CoCuSi2 (No. 31), -2.25% biaxial strain in the (100) plane, other dimensions held
functional: PBE
remark: doubtful
mean biaxial stress (tension positive): -7.794 GPa

Cu2O (Pn-3m), +2.4% biaxial strain in the (001) plane
functional: RPBE
remark: doubtful
mean biaxial stress (tension positive): 1.378 GPa

AuCu9Ga2 (No. 156), +1.6% biaxial strain in the (0001) plane, other dimensions held
functional: PBE
mean biaxial stress (tension positive): 3.828 GPa

ordered Cd0.625Hg0.375Te (No. 6), +3% biaxial strain in the (010) plane
functional: LDA
mean biaxial stress (tension positive): 1.994 GPa

BaSrHf2O6 (P4/mmm), -1.5% biaxial strain in the (001) plane
functional: PBEsol
mean biaxial stress (tension positive): -6.538 GPa

K2NaCl3 (No. 164), -2.4% biaxial strain in the (0001) plane
functional: PBE
mean biaxial stress (tension positive): -0.768 GPa

ordered Ba0.5Sr0.5Sb2O6 (No. 10), -2.25% biaxial strain in the (001) plane
functional: PBE
mean biaxial stress (tension positive): -5.979 GPa

AlBN2 (No. 6), +2.4% biaxial strain in the (001) plane, other dimensions held
functional: LDA
mean biaxial stress (tension positive): 9.067 GPa

cadmium metastannate (CdSnO3) (No. 12), +2% biaxial strain in the (001) plane
functional: LDA
mean biaxial stress (tension positive): 3.985 GPa

kesterite CZGSe, -4.5% biaxial strain in the (100) plane, other dimensions held
functional: LDA
mean biaxial stress (tension positive): -9.322 GPa

ordered Zr0.5Ti0.5O2 (No. 31), +1.6% biaxial strain in the (010) plane, other dimensions held
functional: PBEsol
mean biaxial stress (tension positive): 4.215 GPa

orthorhombic zinc germanium dinitride (No. 33), -1.5% biaxial strain in the (001) plane
functional: PBEsol
remark: doubtful
mean biaxial stress (tension positive): -6.246 GPa